Simulation summary

We ran LAK on r²SCAN geometries on an O atom (bonded to 3 In; 2.92 Å from the defect) at an O vacancy holding one H (charge +1; as H on metal; the missing O was bonded to 3 In and 1 Ga; nearest metals In at 2.0 Å, In at 2.4 Å, Ga at 2.5 Å, In at 2.6 Å and In at 2.8 Å) in amorphous indium gallium oxide with an atomic In:Ga ratio of 3:1 (remark: such values missed their lab check; a learned potential made the glass; includes a lasting rearrangement of the glass) and found that its quadrupole coupling C_Q of ¹⁷O is 3.24 MHz.
We ran r²SCAN on Ag<sub>Al</sub> in YAG (yttrium aluminum garnet) [Ia-3d, #230] (on the 16a site with 6 O neighbours at a mean 1.92 Å) and found that its distance from the Ag atom to its nearest neighbour, O (charge +2) is 2.00 Å, its displacement of the Ag atom from the lattice site (charge +2) is 0.00 Å, its distance from the Ag atom to its nearest neighbour, O (charge -2) is 2.31 Å and its displacement of the Ag atom from the lattice site (charge -2) is 0.02 Å.
We ran a collision-limit estimate on r²SCAN-D4//PBE0-D3(BJ) on the gas-phase reaction SnH3Ph → SnH3 + Ph (remark: not checked against measurements) and found that its log10 of an upper bound on the high-pressure rate constant in s⁻¹ (200 °C) is -14.1, its log10 of an upper bound on the high-pressure rate constant in s⁻¹ (300 °C) is -8.5 and its log10 of an upper bound on the high-pressure rate constant in s⁻¹ (400 °C) is -4.6.
We ran B3LYP-D4/C-PCM on the third transition state in the aqueous cleavage of the Si-N bond of Si(NH2)2-NH in the ring Si(NH2)2NH(SiH2NH)3 (a cluster model of silicon nitride) by HF2⁻ (3 further explicit waters, etchant at 1 mol/L, associative path; at this point: Si-N breaks) and found that its Si-N distance (bond to the leaving group) is 2.494 Å and its magnitude of the imaginary frequency is 127 cm-1.
When gaseous Sc(SMe)3 (name: tris(methanethiolato)scandium) is calculated with binary-encounter-Bethe (BEB) theory on G0W0 levels//ωB97X-D3(BJ) (remark: not checked against measurements), the electron-impact ionization rate coefficient (Maxwellian electrons, kT = 2 eV) is 1.3e-15 m³/s, the electron-impact ionization rate coefficient (Maxwellian electrons, kT = 3 eV) is 8.8e-15 m³/s, the electron-impact ionization rate coefficient (Maxwellian electrons, kT = 5 eV) is 4.8e-14 m³/s and the electron-impact ionization rate coefficient (Maxwellian electrons, kT = 10 eV) is 2.1e-13 m³/s.
We ran ωB97M-V/C-PCM//B3LYP-D4 on the solution-phase reaction CH<sub>3</sub>C(O)OOH + SiH<sub>2</sub>(OH)(GeH<sub>3</sub>) → CH<sub>3</sub>COOH + SiH(OH)<sub>2</sub>(GeH<sub>3</sub>) (solvent: water) (undissociated molecules at 1 mol/L in pure water, no explicit solvent) (remark: checked against only a few measurements) and found that its Gibbs energy of reaction at 25 °C is -436.4 kJ/mol.
We ran r²SCAN on oxygen-doped 4H-SiC (P6_3mc) with [O_Si] = 7.6×10²⁰ cm⁻³ (1.56% of that sublattice) (periodic array of neutral dopants, site beside 4 C (hexagonal), at the undoped r2SCAN lattice, site symmetry m, no spin-orbit coupling) (remark: not checked against measurements; another form is close in energy, and other methods may prefer it) and found that its shift on doping of the lowest level into which the conduction band edge splits (minority spin) is -0.009 eV, its spectral weight of the lowest level into which the conduction band edge splits (minority spin) is 26 %, its shift on doping of the second-lowest level into which the conduction band edge splits (minority spin) is 0.077 eV and its spectral weight of the second-lowest level into which the conduction band edge splits (minority spin) is 52 %.
When an intermediate of the gas-phase ligand exchange Ti(N(CH3)2)2Cl2 + AlH3 → TiH(N(CH3)2)2Cl + AlH2Cl (singlet, with both the old and the new bonds) is calculated with r²SCAN-D4//ωB97X-D3(BJ) (remark: not checked against measurements), the enthalpy at 298 K relative to the separated reactants is -95.9 kJ/mol.
When Si on Zr's site (3.2 Å into the orthorhombic Hf0.5Zr0.5O2 from the electrode's outer plane that the polarization points away from; nearest its centre are Si at 0.0 Å, O at 1.6 Å and O at 1.6 Å) in a stack of TiN(111)/orthorhombic Hf<sub>0.5</sub>Zr<sub>0.5</sub>O<sub>2</sub>/TiN(111) stack with 5.6 additional O atoms per nm² is calculated with PBEsol on r²SCAN geometries (remark: atoms' shifts narrowly missed their lab check; one small model of the interface; the oxide has a head-to-head domain wall), the initial-state O 1s binding-energy shift caused by the defect (one atom 1.6 Å from the defect's centre, the 3rd highest in value of 3 sorts there) is 0.03 eV, the initial-state O 1s binding-energy shift caused by the defect (one atom 1.6 Å from the defect's centre, the 2nd highest in value of 3 sorts there) is 0.22 eV, the initial-state O 1s binding-energy shift caused by the defect (one atom 1.6 Å from the defect's centre, the highest in value of 3 sorts there) is 0.43 eV, the initial-state O 1s binding-energy shift caused by the defect (one atom 1.7 Å from the defect's centre) is 0.08 eV, the initial-state Hf 4f binding-energy shift caused by the defect (one atom 3.0 Å from the defect's centre) is -0.01 eV and the initial-state O 1s binding-energy shift caused by the defect (one atom 3.1 Å from the defect's centre, the lower in value of 2 sorts there) is -0.61 eV.
When an ordered monolayer of the alcohol C4H10O (R-OH → RO* + ½ H2, R = butyl) on bare Ni(111) (4.81 molecules per nm², 1 per cell) is calculated with rev-vdW-DF2 (remark: this kind of calculation missed its lab check), the monolayer thickness (from the uncoated surface's top atom to the molecules', not counting H) is 5.5 Å.
We ran HSE06 on r²SCAN+rVV10 geometries on ZrO<sub>2</sub> (monoclinic, P21/c) with an overall Al cation-site occupancy of 12.5%, a compensating O-site vacancy fraction of 3.12% and dopants filling in sequence consecutive cation planes parallel to the polar phase's ac plane (stress-free, Zr28Al4O62 cell) (remark: not checked against measurements; the polar phase is strongly distorted; the monoclinic phase is strongly distorted) and found that its highest filled level relative to the polar Pca21 phase's (aligned at the anions) is 0.02 eV and its lowest empty level relative to the polar Pca21 phase's (aligned at the anions) is 0.13 eV.
When an N atom (in a molecule with no bond to the surface; bonded to C and N; accepting an H bond from O) of intact adsorbed 1,2,4-triazole on OH- and H-passivated Si(100)-2×1 (one of each per dimer, OH lining one side of the row and H the other) (coverage 0.85 per nm²) is calculated with HSE06 ΔSCF on r²SCAN+rVV10 geometries (remark: not checked against measurements; the surface is metastable, as it has a lower form), the core-level N 1s binding-energy shift (relative to N bonded to C and N in gaseous triazole) is -1.18 eV.